Computed values

revTPSS predicts that Al2O2Te [I4/mmm] has a density of states within about 0.2 eV of the Fermi level of 0.289 states/eV per atom. r2SCAN predicts that TiBiSc2O6 [R32] (pressure: 6 GPa) (remark: doubtful) has a density of states within about 0.2 eV of the Fermi level of 0.164 states/eV per atom and a spin polarisation near the Fermi level of 93.51 %. optB88-vdW predicts that HfZrSnSe6 [P3m1] (keeping the HfZrSnS6 lattice) has a density of states within about 0.2 eV of the Fermi level of 0.119 states/eV per atom. PBEsol predicts that Ti3PtSi4 [Pm] ((001) biaxial strain, ε = +1.5%) has a density of states within about 0.2 eV of the Fermi level of 0.670 states/eV per atom, an energy relative to the unstrained cell of 3.731 meV/atom and a mean in-plane stress, positive in tension of 2.676 GPa.